crystal	symmetry	system	functional	remark	result
a-InGaZnO4 (cooling rate 270 K/ps)	-	O atom (neighbours Zn at 2.00 Å (which has 4 O), In at 2.04 Å (5 O), Ga at 2.04 Å (5 O), In at 2.33 Å (5 O); 2.92 Å from the defect) at an O vacancy (charge 0; the missing O was bonded to 2 In and 2 Zn; nearest metals Zn at 1.7 Å, In at 1.9 Å, In at 2.1 Å, Zn at 2.6 Å and Zn at 3.2 Å)	LAK on r²SCAN geometries	such values missed their lab check; a learned potential made the glass	quadrupole coupling C_Q of ¹⁷O -2.73 MHz; field-gradient asymmetry η 0.49
Mo_Co in CoSi2(111) (Si-terminated, site depth 0.7 Å)	-	-	RPBE on rescaled rev-vdW-DF2 geometries	the same calculation in rev-vdW-DF2 missed its lab check on pure metals; the thin clean slab is slightly more stable with its upper planes slid; reference state: a whole plane shifted sideways, so it may depend on the slab's size	segregation energy (from the like site 3.8 Å deep, negative if this site is favored) -0.62 eV
monocation [InCl(OH)(H2O)4]⁺ in water solution	-	octahedral, singlet	B3LYP-D4/C-PCM with no outer waters	-	O-H bond length of the most positive H 0.973 Å; zero-point energy 292.4 kJ/mol; coordination number of In 6
interfacial Si in the Ir(111)/Ta-TaN(0001) coincidence interface (Ta-terminated TaN, WC structure type)	-	one solute atom per 1.02 nm², matched at 16:13 surface cells, rotated by 13.9°, TaN strained by 2.7% and 2.7%	RPBE	not checked against measurements; an idealized interface, with no sites tried inside the TaN	segregation energy from a substitutional site in bulk Ir (negative if bound) (most stable site) -0.18 eV
hexagonal gallium nitride	-	defect pair of the hydrogen interstitial and nitrogen-site arsenic, net spin 1 μB at charge 0 and 0 μB at charge -1, in a metastable form at charge 0	DD-r²SCAN	one charge is never the lowest (negative U)	mass-weighted displacement ΔQ between the charge states (0/-1) 1.87 amu^½ Å; largest displacement of an atom between the charge states (0/-1) 0.19 Å
copper	Fm-3m	close-packed B-type step (triangular microfacet) on the (111) surface, unreconstructed, one layer high, from the vicinal (553) surface with terraces 9.5 Å wide, for the Cu atom with 11 neighbours within 3.03 Å	PBEsol	-	outward displacement from the bulk site (normal to the vicinal surface) 0.04 Å; mean change in its bond lengths from the bulk -0.2 %; centre of its occupied d states (relative to the Fermi level) -2.82 eV
bare α-Al2O3(0001)	-	Si atom (in H8NSi3; bonded to 3 H and N; one of 2 alike) of reacted trisilylamine (split into H8NSi3 (on Al and O) and H (on Al)), coverage 0.73 per nm²	PBEsol ΔSCF on r²SCAN+rVV10 geometries	its lab check passed, but had no case like this; other products may be lower	core-level Si 2p3/2 binding energy (from the vacuum level of the adsorbate-free surface, calibrated to one measured line) 105.63 eV
3C-SiC (F-43m) with B on 3.12% of the Si sites (1.5×10²¹ cm⁻³)	-	periodic array of neutral dopants, at the undoped r2SCAN lattice, no spin-orbit coupling	TASK on r²SCAN geometries	not checked against measurements	computed band gap of the undoped host 1.990 eV
interstitial H near the interface of Si3N4 on the polar faces of Al0.25Ga0.75N	-	3.6 Å into the Al0.25Ga0.75N from interface 1, the metal face, (0001), of Al0.25Ga0.75N against Si3N4, bonded to 1 N at charge +1, bonded to 1 Al + 2 Ga at charge -1, Fermi level at the VBM of Al0.25Ga0.75N, against H2 molecules	HISS	one site in one model; its depth differs with its charge; not checked against measurements	formation energy (charge -1) 5.49 eV
amorphous phase of In-Ga-Zn-O with 5:1:6 cation stoichiometry	-	O atom (bonded to 2 In and 2 Zn; 3.23 Å from the defect) at an O vacancy (charge +2; the missing O was bonded to 2 In and 2 Zn; nearest metals In at 2.5 Å, Zn at 2.6 Å, Zn at 2.6 Å, Zn at 2.6 Å and In at 2.7 Å)	HSE06 on r²SCAN geometries	such values missed their lab check; a learned potential made the glass	quadrupole coupling C_Q of ¹⁷O 3.60 MHz
H3PO4-mediated Si–N bond scission by water at the Si(OH)2-NH unit of the Si(OH)2NH(SiH2NH)3 ring (silicon nitride cluster model, aqueous phase)	-	3 further explicit waters, etchant at 1 mol/L, associative path	PBE0-D3(BJ)/SMD//B3LYP-D4	this method missed its lab check	Gibbs energy of the product complex relative to the separated reactants (25 °C) -24.4 kJ/mol
OH-terminated monoclinic ZrO2(-111) (4.5 bridging OH nm⁻²)	-	band of the skeletal bend at Zr bonded to Cl and six O (mixed with the Hf-O stretch of O bonded to Hf and two Zr; bend of OH bonded to Hf and Zr; one mode per cell) at the reacting site after the step O-H* + HfCl4 → O-HfCl3* + HCl, 1.3 nm² cell	PBEsol	not checked against measurements; the product may have lower forms	infrared intensity (per cell, field normal to the surface) 100 km/mol